DFT results

MoSTe (space group P3m1), +0.5% equibiaxial strain in (0001) | PBE+D3(BJ) | density of states within about 0.4 eV of the Fermi level 0.111 states/eV per atom | energy relative to the unstrained cell 0.545 meV/atom | mean in-plane stress, positive in tension 1.031 GPa